Simulation summary

| Crystal | Symmetry | Case | Theory | Remark | Result | observed |
|---|---|---|---|---|---|---|
| CsRb<sub>2</sub>Cu<sub>3</sub>(AsO<sub>4</sub>)<sub>2</sub> | R-3m | - | r2SCAN | - | net magnetization 0.00 Bohr magnetons per atom | - |
| SnGeSi2As4 | C2/m | - | r2SCAN+rVV10 | - | G 22 GPa; E 55 GPa | - |
| Sc4AlN2Cl | P63/mmc | - | r2SCAN | - | theoretical density 3.60 g/cm³; energy relative to competing phases 154 meV per atom; cohesion energy 5.36 eV atom⁻¹; N(E<sub>F</sub>) 0.41 per eV per atom | - |
| M'-yttrium orthotantalate | - | - | r2SCAN | - | theoretical density 7.53 g/cm³; energy relative to competing phases -67 meV per atom; cohesion energy 7.47 eV atom⁻¹ | YTaO4 (M' monoclinic, P2/c): density 7.55 g/cm³ (lightly doped phosphor) |
| CrTa2Re2O15 | P-1 | - | r2SCAN+rVV10 | - | theoretical density 6.49 g/cm³; cohesion energy 6.11 eV atom⁻¹ | - |
| GeSi<sub>4</sub>As | R-3m | - | r2SCAN+rVV10 | - | B<sub>0</sub> 77 GPa | - |
| KB<sub>5</sub>C | P4mm | - | r2SCAN+rVV10 | - | average volume per atom 9.9 A^3/atom | - |
| Ca<sub>2</sub>Ta<sub>4</sub>C<sub>5</sub> | P-3m1 | - | r2SCAN | - | G 52 GPa; E 138 GPa | - |
| BaHfN<sub>2</sub> | P4/nmm | (001) surface plane | PBEsol | - | surface energy 0.58 J/m^2 | - |
| CoV<sub>3</sub>O<sub>9</sub> | C2/c | - | r2SCAN+U | - | B<sub>0</sub> 41 GPa | - |
| Ba<sub>3</sub>O | C222<sub>1</sub> | - | r2SCAN | - | average volume per atom 39.6 A^3/atom | - |
| BaPbTe<sub>2</sub> | Fd-3m | - | r2SCAN | - | G 20 GPa; E 50 GPa | - |
| LiLa<sub>2</sub>SbO<sub>6</sub> | P2<sub>1</sub>/c | - | r2SCAN | - | calculated energy band gap 4.93 eV | - |
| CaYNiGa<sub>3</sub> | P-4m2 | - | r2SCAN | - | B<sub>0</sub> 69 GPa | - |
| W2N3 | P63/mcm | - | r2SCAN | - | theoretical density 12.63 g/cm³; cohesion energy 6.63 eV atom⁻¹; N(E<sub>F</sub>) 0.03 per eV per atom | - |
| PtSiS | Pbca | - | r2SCAN+rVV10 | - | B<sub>0</sub> 152 GPa | - |
| EuCo<sub>5</sub> | P6/mmm | (10-10) surface plane | RPBE | on the EuCo side of (10−10), next to Co and Eu | activation barrier E<sub>a</sub> for dissociating gaseous N<sub>2</sub> on the surface, calculated with the RPBE functional 0.80 eV; DFT-RPBE N<sub>2</sub> dissociation barrier relative to the adsorbed molecule 1.74 eV; N<sub>2</sub> dissociation TS energy (RPBE) 0.80 eV; DFT-RPBE energy of side-by-side N<sub>2</sub> dissociation products -0.67 eV | - |
| Ag<sub>3</sub>Pb<sub>2</sub>Ge<sub>3</sub>P<sub>6</sub> | I-43m | neutral silver vacancy | r2SCAN | - | change in net magnetic moment per vacancy 0.00 Bohr magnetons | - |
| AlV(P<sub>2</sub>O<sub>7</sub>)<sub>2</sub> | P2<sub>1</sub> | - | HSE06 | - | calculated E<sub>g</sub>^dir 2.41 eV | - |
| MgGaAlTe<sub>4</sub> | I-4 | - | HSE06 | - | calculated energy band gap 2.25 eV | - |
| LiAsTeO6 | P-31c | - | r2SCAN+rVV10 | - | theoretical density 5.16 g/cm³; energy relative to competing phases 0 meV per atom; cohesion energy 4.13 eV atom⁻¹ | - |
| ZnGeWO<sub>6</sub> | P312 | (0001) surface plane | r2SCAN | - | ionization potential (IP) 7.62 eV | - |
| Sr2NiNbO6 | I4/m | - | HSE06 | - | calculated E<sub>g</sub>^dir 1.20 eV | - |
| Ti<sub>2</sub>VC<sub>3</sub> | C2/m | - | r2SCAN | - | theoretical density 5.23 g/cm³; energy relative to competing phases 18 meV per atom; cohesion energy 6.98 eV atom⁻¹; N(E<sub>F</sub>) 0.36 per eV per atom | - |